| Formula | Space group | Functional | Result |
|---|---|---|---|
| trigonal KBa₂RuNb₂O₉ | P3̄m1, no. 164 | r²SCAN | maximum atomic magnetic moment μ_max 0.66 Bohr magnetons; volume magnetization μ_0M 0.06 T; absolute DOS spin polarization at E_F 100 %; energy of the lowest non-ferromagnetic order relative to the ferromagnetic state 8 meV per magnetic atom |
| orthorhombic CdMn₂UO₆ | Ibca, no. 73 | r2SCAN+U | maximum atomic magnetic moment μ_max 4.16 Bohr magnetons; volume magnetization μ_0M 0.00 T; energy of the lowest non-ferromagnetic order relative to the ferromagnetic state -6 meV per magnetic atom |